First-principles data

| Formula | Case | Theory | Remark | Result |
|---|---|---|---|---|
| amorphous HfO2 bearing 6.7 OH groups per square nanometer | C atom (bonded to 3 H and Al, and to Hf of the surface) of intact adsorbed AlMe3, adsorbed at an areal density of 0.84/nm² | r2SCAN+rVV10 | one small patch, and a learned potential made the glass; a bond of the surface opens | minimum C–H bond length 1.09 Å; longest C–H bond length 1.10 Å; d(C–Al) 2.07 Å; d(C–Hf_surf) 2.71 Å; height above the topmost non-hydrogen atom of the adsorbate-free surface 1.0 Å |
| Ir(111), with a quarter layer of O in fcc hollows (2×2) | C atom (in C6H19N3Si; bonded to 3 H and N; one of 6 alike) of reacted SiH(NMe2)3 (rearranged), coverage 0.98 per nm² | r2SCAN+rVV10 | other products may be lower | minimum C–H bond length 1.09 Å; longest C–H bond length 1.10 Å; d(C–N) 1.48 Å; height above the topmost non-hydrogen atom of the adsorbate-free surface 1.7 Å |
| bare Mo(110) | C atom (in CH3; bonded to 3 H, and to 3 Mo of the surface) of reacted HfCp2Me2 (split into C11H13Hf (on Mo) and CH3 (on Mo)), coverage 0.89 per nm² | r2SCAN+rVV10 | other products may be lower | minimum C–H bond length 1.11 Å; longest C–H bond length 1.12 Å; shortest C–Mo bond length to the surface 2.29 Å; d_max(C–Mo) to the surface 2.46 Å; height above the topmost non-hydrogen atom of the adsorbate-free surface 1.8 Å |
| α-cristobalite SiO2(101) with 4.9 single silanols per nm² | C atom (in a molecule with no bond to the surface; bonded to 2 H, C and Ru; one of 2 alike) of intact adsorbed (2,4-dimethylpentadienyl)(ethylcyclopentadienyl)ruthenium, coverage 0.61 per nm² | r2SCAN+rVV10 | - | minimum C–H bond length 1.08 Å; longest C–H bond length 1.09 Å; bonded C–C distance 1.43 Å; d(C–Ru) 2.17 Å; height above the topmost non-hydrogen atom of the adsorbate-free surface 1.1 Å |
| H:Si0.5Ge0.5(100)-(2×1) with both atoms of every dimer singly H-terminated | C atom (in C4H9O; bonded to 2 H, O and C) of reacted butanal (turned into C4H9O (with H from the slab, on Si)), adsorbed at an areal density of 0.82/nm² | r2SCAN+rVV10 | one random arrangement of the alloy; other products may be lower | minimum C–H bond length 1.09 Å; longest C–H bond length 1.10 Å; d(C–O) 1.44 Å; bonded C–C distance 1.51 Å; height above the topmost non-hydrogen atom of the adsorbate-free surface 1.9 Å |
| clean (010)-oriented NiSi surface (Pnma convention, b shorter than a and c) | C atom (bonded to 3 H and Al) of intact adsorbed AlMe3, adsorbed at an areal density of 0.89/nm² | r2SCAN+rVV10 | the thin slab distorts; the surface is metastable, as it has a lower form; at best metastable, as a reacted form is lower | minimum C–H bond length 1.09 Å; longest C–H bond length 1.10 Å; d(C–Al) 1.95 Å; height above the topmost non-hydrogen atom of the adsorbate-free surface 3.5 Å |
| Si(111), with one CH3 on each top Si atom | surface C atom (bonded to 3 H, and to B of the adsorbate; 2.7 Å above the adsorbate-free surface's top heavy atom) beside reacted BF3 (split into CH3BF2 (with CH3 from the slab, with no bond to the surface) and F (on Si)), coverage 0.87 per nm² | r2SCAN+rVV10 | other products may be lower | minimum C–H bond length 1.09 Å; longest C–H bond length 1.10 Å; C(surface)-B(adsorbate) bond distance 1.55 Å |
| bare α-Al2O3(0001) | C atom (bonded to 2 H, C and Al; C-C 1.54 Å, C-Al 2.00 Å) of intact adsorbed AlEt3, coverage 0.73 per nm² | r2SCAN+rVV10 | at best metastable, as a reacted form is lower | minimum C–H bond length 1.09 Å; longest C–H bond length 1.10 Å; height above the topmost non-hydrogen atom of the adsorbate-free surface 2.5 Å |
| clean RuAl(110) slab | C atom (bonded to 3 H and O; C-O 1.40 Å) of intact adsorbed Ti(OMe)4, adsorbed at an areal density of 1.00/nm² | r2SCAN+rVV10 | - | minimum C–H bond length 1.09 Å; longest C–H bond length 1.13 Å; height above the topmost non-hydrogen atom of the adsorbate-free surface 2.7 Å |
| gaseous pentamethylcyclopentadiene (C5Me5H) | C atom (bonded to 3 H and C; C-C 1.49 Å; the lower in binding energy of 2 such; one of 2 alike), isolated molecule | r2SCAN+rVV10 | - | minimum C–H bond length 1.09 Å; longest C–H bond length 1.10 Å |
| bare amorphous InGaZnO4 | C atom (in C2H5; bonded to 3 H and C) of reacted InEt3 (split into C4H10In (on O) and C2H5 (on In)), coverage 0.86 per nm² | r2SCAN+rVV10 | one small patch, and a learned potential made the glass; other products may be lower | minimum C–H bond length 1.09 Å; longest C–H bond length 1.10 Å; bonded C–C distance 1.53 Å; height above the topmost non-hydrogen atom of the adsorbate-free surface 0.8 Å |
| bare TiN(100) | C atom (bonded to 2 H, N and C) of intact adsorbed BuNH2, coverage 0.86 per nm² | r2SCAN+rVV10 | - | minimum C–H bond length 1.09 Å; longest C–H bond length 1.10 Å; d(C–N) 1.48 Å; bonded C–C distance 1.52 Å; height above the topmost non-hydrogen atom of the adsorbate-free surface 3.2 Å |
| β-Si3N4 (0001) with surface densities of 6.0 nm⁻² for NH2 and 6.0 nm⁻² for NH | C atom (in C6H18N3Zr; bonded to 3 H and N; one of 6 alike) of the adsorbed product of the step N-H* + Zr(NMe2)4 → N-Zr(NMe2)3* + HNMe2, adsorbed at an areal density of 0.67/nm² | r2SCAN+rVV10 | the product may have lower forms | minimum C–H bond length 1.09 Å; longest C–H bond length 1.10 Å; d(C–N) 1.45 Å; height above the topmost non-hydrogen atom of the adsorbate-free surface 3.2 Å |
| gaseous tris(dimethylamido)gallium (Ga(NMe2)3) | C atom (bonded to 3 H and N; one of 6 alike), free molecule | r2SCAN+rVV10 | - | minimum C–H bond length 1.09 Å; longest C–H bond length 1.10 Å; d(C–N) 1.44 Å |
| adsorbate-free W(110) | C atom (in C3H9Si; bonded to 3 H and Si, and to W of the surface; one of 2 alike) of the adsorbed product of the step SiMe3(NMe2) → SiMe3* + NMe2*, adsorbed at an areal density of 0.88/nm² | r2SCAN+rVV10 | the product may have lower forms | minimum C–H bond length 1.09 Å; longest C–H bond length 1.13 Å; d(C–Si) 1.92 Å; d(C–W_surf) 2.64 Å; height above the topmost non-hydrogen atom of the adsorbate-free surface 2.7 Å |
| clean AlN(10-10) slab | C atom (in CH3; bonded to 3 H, and to Al of the surface) of reacted SiMe4 (split into C3H9Si (on Al and N) and CH3 (on Al)), adsorbed at an areal density of 1.08/nm² | r2SCAN+rVV10 | other products may be lower | minimum C–H bond length 1.09 Å; longest C–H bond length 1.10 Å; d(C–Al_surf) 1.99 Å; height above the topmost non-hydrogen atom of the adsorbate-free surface 2.0 Å |
| adsorbate-free Rh(111) | C atom (bonded to 3 H and Al, and to Rh of the surface; one of 2 alike) of intact adsorbed AlHMe2, adsorbed at an areal density of 1.01/nm² | r2SCAN+rVV10 | at best metastable, as a reacted form is lower | minimum C–H bond length 1.09 Å; longest C–H bond length 1.11 Å; d(C–Al) 2.29 Å; d(C–Rh_surf) 2.15 Å; height above the topmost non-hydrogen atom of the adsorbate-free surface 2.3 Å |
| adsorbate-free Ru(0001) | C atom (bonded to 3 H and C; one of 2 alike) of intact adsorbed iPrOH, adsorbed at an areal density of 0.99/nm² | r2SCAN+rVV10 | - | minimum C–H bond length 1.09 Å; longest C–H bond length 1.10 Å; bonded C–C distance 1.50 Å; height above the topmost non-hydrogen atom of the adsorbate-free surface 3.4 Å |
| bare cubic TaN(100), distorted | C atom (bonded to 3 H and Si, and to Ta of the surface; one of 2 alike) of intact adsorbed SiMe3(NHSiMe3), coverage 0.65 per nm² | r2SCAN+rVV10 | the thin slab distorts; the surface is metastable, as it has a lower form; at best metastable, as a reacted form is lower | minimum C–H bond length 1.09 Å; longest C–H bond length 1.10 Å; d(C–Si) 1.87 Å; d(C–Ta_surf) 2.75 Å; height above the topmost non-hydrogen atom of the adsorbate-free surface 2.0 Å |
| bare (001) surface of C54-TiSi2 | C atom (bonded to 3 H and Al, and to Ti of the surface; one of 3 alike) of intact adsorbed AlMe3, adsorbed at an areal density of 0.64/nm² | r2SCAN+rVV10 | the thin slab distorts; the surface is metastable, as it has a lower form; a bond of the surface opens | minimum C–H bond length 1.09 Å; longest C–H bond length 1.11 Å; d(C–Al) 2.12 Å; d(C–Ti_surf) 2.35 Å; height above the topmost non-hydrogen atom of the adsorbate-free surface 2.2 Å |
| bare wurtzite ZnO(10-10) | C atom (in C9H24HfN3; bonded to 3 H and N; one of 3 alike) of the adsorbed product of the step Hf(NEtMe)4 → Hf(NEtMe)3* + NEtMe*, coverage 0.75 per nm² | r2SCAN+rVV10 | the product may have lower forms | minimum C–H bond length 1.09 Å; longest C–H bond length 1.10 Å; d(C–N) 1.48 Å; height above the topmost non-hydrogen atom of the adsorbate-free surface 2.2 Å |